DFT results

LDA run on trigonal Sn2TiS3Se3 (P3m1) finished: average volume per atom = 22.0 A^3/atom
PBEsol run on Rb2H2Te (C2/c) finished: average volume per atom = 29.8 A^3/atom
PET-MAD-S 1.6 (machine-learned potential) run on orthorhombic Mg2CdHgS2Se2 (Pmm2), (010) in-plane biaxial strain of +3% finished: average volume per atom = 26.7 A^3/atom
PBEsol run on triclinic Mg4Cd2TeSe5 (P1), -1% uniaxial deformation along [001] finished: average volume per atom = 27.7 A^3/atom